Computed values

Q: What does HISS give for an arsenic-site vacancy (V_As) in B3 AlAs (M_tot = 0 μ_B at q = +3, M_tot = 1 μ_B at q = +2) (remark: one charge is never the lowest (negative U); such values missed their lab check)?
A: The E_em^vert (e⁻ capture, initial q = +3) is 1.27 eV, the E_abs for electron photoemission to the conduction band from q = +2 (vertical) is 2.32 eV, the vertical emission energy for radiative hole capture at charge state +2 is 0.06 eV and the vertical optical transition energy for hole ionization at q = +3 is 1.11 eV.

Q: What does CCSD(T) with measured sublimation enthalpies give for the reaction Pt(MeCp)(CH3)3(g) + 13 O2(g) → Pt(s) + 9 CO2(g) + 8 H2O(g)?
A: The 298 K reaction enthalpy is -58.49 eV.

Task: estimate the optB88-vdW on rev-vdW-DF2 geometries result for an ordered monolayer of the carboxylic acid C19H38O2 (R-COOH → RCOO* + H*, R = octadecyl, H* on a surface anion) on bare AlN(10-10) (4.32 molecules per nm², 2 per cell) (remark: this kind of calculation missed its lab check; such changes were mostly too negative).
Answer: vacuum level shift ΔE_vac on coating, excluding band bending -0.64 eV

Q: What does ωB97X-D3(BJ) give for the reactant complex of the gas-phase protolysis Hf(N(CH3)2)3Cp + HCOOH → Hf(N(CH3)2)3(HCOO) + CpH (spin-zero state)?
A: The H-C internuclear distance for the bond formed in going from reactants to products is 2.96 Å and the Mayer bond order of the H–C bond formed in the reaction is 0.00.

Task: estimate the r2SCAN result for vacancy-mediated migration of iron in MoP (P-6m2, No. 187) (substitutional on the P site, paired with V_P) (remark: this method missed its lab check; an upper bound).
Answer: activation energy of diffusion at a fixed vacancy concentration 1.85 eV

Q: What does PBEsol ΔSCF on HSE06 geometries give for an O atom (bonded to 1 N at 1.39 Å and 2 Ga at 1.92 to 2.02 Å; bonded to the added N; 1.9 Å into the amorphous In3GaZn2O8 from the interface) at an O vacancy with added NH (charge +6; 0.6 Å into the amorphous In3GaZn2O8 from the interface) in a stack of amorphous Al2O3 on an amorphous In3GaZn2O8 substrate (remark: atoms' shifts narrowly missed their lab check; one small model of the interface; includes a wider rearrangement of the stack; an unsure alignment; atoms move off their sites; the passivant doesn't stay bonded at the defect)?
A: The O 1s binding energy shift relative to the average inside the defect-free amorphous In3GaZn2O8 is 4.02 eV, the O 1s initial-state shift with respect to the average binding energy in the interior of the amorphous In3GaZn2O8 without the defect is 3.34 eV and the final-state relaxation component of the oxygen 1s photoemission shift from the average line inside the amorphous In3GaZn2O8 before the defect is introduced is 0.68 eV.

Task: estimate the r2SCAN+rVV10 result for AlN in the flat-layer P6_3/mmc-type hexagonal structure (planarity imposed), with In on 8.33% and Lu on 8.33% of cation sites (no applied stress, one SQS realization with cell contents Al40In4Lu4N48).
Answer: average Bader charge per Al atom 2.52 e, average Bader charge per In atom 1.65 e, average Bader charge per Lu atom 1.93 e and average Bader charge per N atom -2.39 e

Task: estimate the HSE06 ΔSCF on r2SCAN+rVV10 geometries result for a C atom (in C4H10AlO; bonded to 3 H and C, and to Cu of the surface) of reacted AlMe2(OiPr) (split into C4H10AlO (on Cu and O) and CH3 (on O)) on bare Cu2O(111) (coverage 0.81 per nm²) (remark: not checked against measurements; another termination may be more stable; the surface is metastable, as it has a lower form; includes a rearrangement of the slab; other products may be lower).
Answer: shift in carbon 1s binding energy from that of carbon bonded to 3 H and one C in gaseous dimethylaluminium isopropoxide 0.22 eV

Q: What does HSE06 give for a cobalt dopant on a hafnium site (Co_Hf) in hafnon (HfSiO4) (charge -3, spin 1, about C2v symmetry, nucleus: O with 1 Si at 1.60 Å, 1 Hf at 2.10 Å and 1 Co at 2.15 Å, 2.15 Å from the atom with the most spin, mean of 2 alike)?
A: The ¹⁷O Fermi contact term is -15.7 MHz, the uniaxial hyperfine constant b of the oxygen-17 nucleus (A∥ = a + 2b) is -1.47 MHz, the C_Q(¹⁷O) is -2.51 MHz, the η_Q is 0.76, the Voronoi atomic spin population ρ is 0.009 electrons and the l = 0 projected spin population in the atom's PAW sphere is 0.003 electrons.

Q: What does r2SCAN give for an extra Fe atom in amorphous Al2O3 (charge +3, Fermi level at mid-gap, mean over cells' lowest sites) (remark: not checked against measurements; a learned potential made the glass; the glass settled further in some cells)?
A: The solution energy relative to bulk Fe is 2.64 eV and the insertion energy relative to an isolated Fe atom is -1.98 eV.

Task: estimate the HSE06 on r2SCAN+rVV10 geometries result for Hf0.5Zr0.5O2 in the tetragonal P42/nmc structure with Er replacing 6.25% of the cations, charge-balanced by vacancies on 1.56% of the O sites (on a (001) polar-phase template at +2% epitaxial strain, in its own energetically favored orientation, one Hf15Zr15Er2O63 quasirandom configuration) (remark: the same calculation in r2SCAN+rVV10 missed its lab check; the tetragonal cell is distorted, and is tetragonal only on average).
Answer: ΔE relative to the polar Pca2_1 film -40.9 meV per formula unit

Q: What does r2SCAN give for a complex of an oxygen dopant on a nitrogen site and a carbon dopant on a boron site (O_N–C_B) in zinc-blende BN (most favourable atomic arrangement for each defect charge) (remark: not checked against measurements)?
A: The relaxation volume in charge state -1 with the Fermi level at the valence band maximum is 6.2 Å3, the relaxation volume at charge -1, Fermi level at the bottom of the conduction band is 5.7 Å3, the minimum dE_f/dε over defect orientations for biaxial tensile strain in the (001) plane, q = -1, E_F at the VBM is -342 meV/%, the maximum dE_f/dε over defect orientations for biaxial tensile strain in the (001) plane, q = -1, E_F at the VBM is -29 meV/%, the dE_f/dε for uniaxial stress ∥ [110] (ε > 0 in tension, q = -1, E_F = E_VBM, min. over orientations) is -244 meV/% and the upper limit over orientations of the formation energy vs. tensile strain slope, uniaxial stress along [110], charge -1, Fermi energy at the valence band edge is 71 meV/%.

Task: estimate the r2SCAN on HSE06 geometries result for a complex of an interstitial hydrogen atom and a silicon dopant on an indium site (H_i–Si_In) in zinc-blende InP (F-43m, No. 216) (charge +1, spin 1/2, about C3v symmetry, nucleus: In with 4 P at 2.55 to 2.56 Å, 6.23 Å from the atom with the most spin, mean of 3 alike) (remark: this charge is never the stable one; the isotropic part lacks core polarization; in a test radical the isotropic part was over 25% off the all-electron value).
Answer: isotropic hyperfine coupling constant a_iso for ¹¹⁵In 31.3 MHz and b(¹¹⁵In) (A∥ = a + 2b) 2.18 MHz

Task: estimate the r2SCAN on HSE06 geometries result for a complex of an oxygen-site vacancy and a lanthanum dopant on a zirconium site (V_O–La_Zr) in monoclinic ZrO2 (P21/c, No. 14) (charge 0, spin 1/2, on the O site with 3 Zr at a mean 2.09 Å, about C1 symmetry, nucleus: O with 4 Zr at 2.09 to 2.28 Å, 2.09 Å from the atom with the most spin) (remark: in a test radical the isotropic part was over 25% off the all-electron value).
Answer: ¹⁷O Fermi contact term -7.22 MHz and uniaxial hyperfine constant b of the oxygen-17 nucleus (A∥ = a + 2b) -1.63 MHz

Q: What does HSE06 give for a complex of a carbon dopant on a nitrogen site and a boron dopant on a silicon site (C_N–B_Si) in sinoite (Si2N2O) (charge -1, spin 1/2, about C1 symmetry, nucleus: N with 3 Si at 1.72 to 1.73 Å, 2.83 Å from the atom with the most spin)?
A: The site-projected net spin of p character (PAW sphere) is 0.017 electrons.

Q: What does harmonic transition-state theory on r2SCAN+rVV10//rev-vdW-DF2 give for the reaction Sc(cyclo[CCHCHCHCH])CpCl* → ScCpCl* + cyclo[CCHCHCHCH]* on Sc/Si-terminated ScSi(010) (axes c < a < b) (remark: the same calculation in rev-vdW-DF2 missed its lab check on barriers; the saddle has no imaginary mode on a rigid slab; DFT didn't follow the whole path)?
A: The log₁₀ of the forward rate constant k_f (s⁻¹) at 200 °C is -1.6, the log₁₀ of the forward rate constant k_f (s⁻¹) at 300 °C is 1.0, the log₁₀ of the forward rate constant k_f (s⁻¹) at 400 °C is 2.8 and the log₁₀(k_−1/s⁻¹), reverse step, per site with θ = 1 for each reacting adsorbate, T = 300 °C is 8.9.

Task: estimate the DD-r2SCAN result for a complex of a gallium-site vacancy and a fluorine dopant on an oxygen site (V_Ga–F_O) in β-Ga2O3 (4 O around the Ga site (mean 1.84 Å) and 3 Ga around the O site (mean 1.91 Å), M = 3 μ_B for charge +1, 2 μ_B for charge 0, charge 0 in its metastable form) (remark: the spin is unsure).
Answer: ε(1+/0) − E_v 1.91 eV and E_c − ε(1+/0) 3.64 eV

Q: What does r2SCAN give for a Si dangling bond (backed by two Si and one Ge, a centre of the Pb family) with P in place of the Si near the interface of SiO2/Si0.75Ge0.25(001) strained to Si (d_int = 0.9 Å (in Si0.75Ge0.25, from interface #1)) (remark: one site in one model; not checked against measurements)?
A: The passivation reaction energy (negative if exothermic) exchanging atoms with black P and Si (Fermi level at mid-gap of Si0.75Ge0.25) is -1.53 eV.

Task: estimate the r2SCAN+rVV10 result for a single In adatom on Mo(211) (remark: this method missed its lab check on barriers; the slab's magnetism may be an artefact).
Answer: lowest hopping diffusion barrier 0.279 eV and hopping diffusion barrier along the second easiest direction 1.361 eV

Task: estimate the PBE0-D3(BJ) on r2SCAN+rVV10 geometries result for one Kr atom in GeSe2 (amorphous) (lowest-energy site in one cell, centered 3.33 Å from the nearest atom of the pristine glass, shortest contact Kr–Se 3.52 Å) (remark: not checked against measurements; a learned potential made the glass).
Answer: binding energy of the dissolved species in the host (free gas as zero, negative if bound) -0.20 eV

Q: What does HSE06 ΔSCF on r2SCAN+rVV10 geometries give for a Zr atom (in Cl3Zr; bonded to 3 Cl, and to 3 O of the surface) of reacted ZrCl4 (split into Cl3Zr (on In and O) and Cl (on In)) on (111)-oriented bixbyite In2O3 with a bare surface (adsorbate coverage of 0.56 per nm²) (remark: not checked against measurements; other products may be lower; less sure for a transition metal in a compound)?
A: The Zr 3d5/2 BE shift from Zr with 4 bonded Cl neighbors in ZrCl4 vapor is -1.91 eV.

Task: estimate the TASK on r2SCAN+rVV10 geometries result for a wurtzite-phase Al0.86B0.14N(0001) layer between two platinum (111) contacts held at the same potential (monodomain ferroelectric 8 cation layers thick, fcc Pt strained to be commensurate with it, less abundant cation ordered into zigzag chains, sharp interfaces) (remark: the same calculation in r2SCAN+rVV10 missed its lab check; an electrode reconstructed; includes any change in the interface's bonding).
Answer: switching-induced shift of the electron injection barrier (P away from minus toward the electrode) 0.04 eV

Q: What does PBEsol on HSE06 geometries give for a complex of an interstitial hydrogen atom and a silicon dopant on a lanthanum site (H_i–Si_La) in hexagonal La2O3 (P-3m1, No. 164) (charge +1, spin 1/2, about C1 symmetry, nucleus: La with 7 O at 2.33 to 2.80 Å and 1 H at 2.79 Å, with the most spin) (remark: this charge is never the stable one; probably depends on the cell's size)?
A: The Voronoi atomic spin population ρ is 0.137 electrons.

Task: estimate the PBEsol ΔSCF on r2SCAN+rVV10 geometries result for a C atom (bonded to 3 H and C; C-C 1.53 Å; one of 3 alike) of intact adsorbed Hf(NEtMe)4 on F-terminated m-HfO2(-111) (18.3 F nm⁻²) (adsorbate coverage of 0.76 per nm²) (remark: not checked against measurements; the surface is metastable, as it has a lower form; a bond of the surface opens).
Answer: BE(C 1s) − BE(C 1s of C bonded to 3 H and one C in Hf(NEtMe)4 gas) 0.81 eV

Task: estimate the HISS result for a complex of sulfur on a lattice site and gold on a lattice site (S_Si–Au_Si) in c-Si (M_tot = 1 μ_B at q = 0, M_tot = 0 μ_B at q = -1).
Answer: mass-weighted atomic displacement between the relaxed 0 and -1 charge states 2.17 amu^½ Å and largest single-atom relaxation between charge states 0 and -1 0.11 Å

Q: What does r2SCAN give for a Ga atom (bonded to 4 O; 3.88 Å from the defect) at an O vacancy (charge +2; the missing O was bonded to 2 In and 1 Ga; nearest metals In at 2.3 Å, In at 2.4 Å, Ga at 3.3 Å, In at 3.4 Å and In at 3.6 Å) in amorphous indium gallium oxide with an atomic In:Ga ratio of 1:1 (remark: not checked against measurements; a learned potential made the glass; without the cell's charged background, about 0.2 eV higher per unit of positive charge; with the core hole its sign may differ)?
A: The initial-state Ga 1s core-level shift (CLS) from the mean Ga binding energy in the defect-free film is 0.22 eV and the defect-induced initial-state shift in the Ga 1s binding energy of the same atom is 0.04 eV.

Task: estimate the r2SCAN result for a Zn atom (bonded to 4 O at 1.92 to 2.06 Å) in amorphous In-Ga-Zn-O (In:Ga:Zn = 1:3:6) (quenched sample no. 5, free of defects) (remark: such values missed their lab check; a learned potential made the glass; the sign means little, as η is near 1).
Answer: C_Q (e²qQ/h) of ⁶⁷Zn 14.4 MHz and asymmetry parameter η of the electric field gradient tensor 0.91

Task: estimate the r2SCAN result for an O atom (bonded to 1 In, 1 Ga and 1 Zn; to 1 In, 1 Ga and 2 Zn without the defect; 3.62 Å from the defect) at interstitial H (charge +1; as a hydroxyl; nearest metals Zn at 2.4 Å, Zn at 2.4 Å, In at 2.6 Å, Ga at 2.7 Å and In at 2.9 Å) in amorphous In-Ga-Zn-O (In:Ga:Zn = 5:1:6) (remark: such values missed their lab check; a learned potential made the glass; the sign means little, as η is near 1).
Answer: ¹⁷O C_Q 3.42 MHz and asymmetry parameter η of the electric field gradient tensor 0.97

Task: estimate the RPBE//r2SCAN+rVV10 result for the reaction NMe2* → MeN=CH2* + H* (ligand's decomposition on a metal; following HNMe2 → NMe2* + H) on bare Ta(110) (1.23 nm² cell) (remark: not checked against measurements; the starting surface has a lower form).
Answer: best-site reaction energy to the product, among the sites sampled -1.29 eV

Q: What does r2SCAN+rVV10 give for the reaction W(CO)5* → W(CO)4* + CO* (further dissociation; following W(CO)6 → W(CO)5* + CO*; the grafted W is bonded to four Cu of the surface) on adsorbate-free Cu(111) (periodic surface cell, 0.88 nm²)?
A: The Bader atomic charge Q(W) of the reacting atom in the transition-state structure is 1.35 e and the Bader atomic charge Q(C) of the reacting atom in the transition-state structure is 0.92 e.

Q: What does ωB97M-V without VV10//ωB97X-D3(BJ) give for gaseous Fe(OAc)3 (name: tris(acetato)iron)?
A: The μ is 0.15 D.

Task: estimate the r2SCAN result for an O atom (neighbours Zn at 2.15 Å (which has 4 O), In at 2.15 Å (6 O), In at 2.17 Å (6 O), In at 2.18 Å (4 O); 3.43 Å from the defect) at an O vacancy holding one H (charge 0; as H on metal; the missing O was bonded to 3 In and 1 Zn; nearest metals Zn at 1.9 Å, In at 2.0 Å, In at 2.3 Å, In at 2.6 Å and Zn at 3.7 Å) in amorphous In-Ga-Zn oxide (In:Ga:Zn = 1:1:2) (remark: a learned potential made the glass; it may ionize in a larger cell; this form is never the stable one in HSE06).
Answer: site-projected s spin magnetisation (PAW sphere) 0.008 electrons and spin-up minus spin-down p occupancy of the atom's PAW sphere 0.047 electrons